Computed values

Compound & System & Theory & Remark & Result \\
\hline
gaseous SnCl2(thf) & name: dichloro(tetrahydrofuran)tin & ωB97M-V//ωB97X-D3(BJ) & - & positive-ion energy change on relaxing from the neutral's geometry -0.55 eV \\
gaseous CF3NO & name: trifluoronitrosomethane & ωB97M-V//ωB97X-D3(BJ) & - & positive-ion energy change on relaxing from the neutral's geometry -1.09 eV; E(anion//anion) − E(anion//neutral) -0.90 eV \\
gaseous ReO2(OH) & name: hydroxodioxorhenium & ωB97M-V//ωB97X-D3(BJ) & - & positive-ion energy change on relaxing from the neutral's geometry -0.15 eV; E(anion//anion) − E(anion//neutral) -0.60 eV \\
gaseous AlMe(NEt2) & name: (diethylamido)(methyl)aluminium & ωB97M-V//ωB97X-D3(BJ) & - & positive-ion energy change on relaxing from the neutral's geometry -1.34 eV; E(anion//anion) − E(anion//neutral) -0.31 eV \\
gaseous OsH4 & name: osmium tetrahydride & ωB97M-V//ωB97X-D3(BJ) & - & positive-ion energy change on relaxing from the neutral's geometry -0.68 eV; E(anion//anion) − E(anion//neutral) -0.52 eV \\
gaseous RuCp(dmpd) & name: (cyclopentadienyl)(2,4-dimethylpentadienyl)ruthenium & ωB97M-V//ωB97X-D3(BJ) & - & positive-ion energy change on relaxing from the neutral's geometry -0.44 eV \\
gaseous Sn(acac) & name: (acetylacetonato)tin & ωB97M-V//ωB97X-D3(BJ) & - & positive-ion energy change on relaxing from the neutral's geometry -0.20 eV \\
gaseous AsCl2Br & name: bromodichloroarsine & ωB97M-V//ωB97X-D3(BJ) & - & positive-ion energy change on relaxing from the neutral's geometry -0.38 eV; E(anion//anion) − E(anion//neutral) -1.53 eV \\
gaseous Rh(allyl)(CO)3 & name: (allyl)tricarbonylrhodium & ωB97M-V//ωB97X-D3(BJ) & - & positive-ion energy change on relaxing from the neutral's geometry -0.66 eV \\
gaseous ZnCl(StBu) & name: (tert-butanethiolato)chlorozinc & ωB97M-V//ωB97X-D3(BJ) & - & positive-ion energy change on relaxing from the neutral's geometry -0.13 eV \\
gaseous Mg(NMe2) & name: (dimethylamido)magnesium & ωB97M-V//ωB97X-D3(BJ) & a ground state's spin is unsure & positive-ion energy change on relaxing from the neutral's geometry -0.10 eV \\
gaseous GaCl(NH2)2 & name: diamidochlorogallium & ωB97M-V//ωB97X-D3(BJ) & - & positive-ion energy change on relaxing from the neutral's geometry -0.37 eV \\
gaseous InH(NMe3) & name: hydrido(trimethylamine)indium & ωB97M-V//ωB97X-D3(BJ) & - & positive-ion energy change on relaxing from the neutral's geometry -0.27 eV \\
gaseous SiCl3Br & name: bromotrichlorosilane & ωB97M-V//ωB97X-D3(BJ) & - & positive-ion energy change on relaxing from the neutral's geometry -0.51 eV \\
gaseous Mg(EtCp) & name: (ethylcyclopentadienyl)magnesium & ωB97M-V//ωB97X-D3(BJ) & - & positive-ion energy change on relaxing from the neutral's geometry -0.22 eV; E(anion//anion) − E(anion//neutral) -0.28 eV \\
gaseous HCl & name: hydrogen chloride & ωB97M-V//ωB97X-D3(BJ) & - & positive-ion energy change on relaxing from the neutral's geometry -0.03 eV \\